* AuAg2Sb [P3m1]: GGA-PBE N(E) within ~0.2 eV of EF 0.334 states/eV per atom
* orthorhombic Al6NbW [Cmmm]: WC N(E) within ~0.2 eV of EF 0.368 states/eV per atom